Computed values

Compound; Symmetry; Theory; Volume [Å³/atom]
CaIn4BiSb; Cm; vdW-DF3-opt2; 27.7
SrLa2F8; C2/m; r²SCAN; 15.1